{"compound": "a-InGaZnO (In:Ga:Zn = 3:1:2)", "system": "Ga atom (neighbours O at 1.85, 1.91, 1.96, 1.98 and 2.00 Å; nearest metal Zn at 2.95 Å; 2.64 Å from the defect) at interstitial H (charge +1; as a hydroxyl; nearest metals Zn at 2.4 Å, In at 2.5 Å, Ga at 2.6 Å, Ga at 2.9 Å and In at 2.9 Å)", "method": "HSE06 ΔSCF on r2SCAN geometries", "remark": "not checked against measurements; a learned potential made the glass; includes a lasting rearrangement of the glass; without the cell's charged background, about 0.2 eV higher per unit of positive charge", "core-electron binding energy shift ΔCEBE of Ga 2p from the Ga mean in the defect-free film [eV]": -0.50}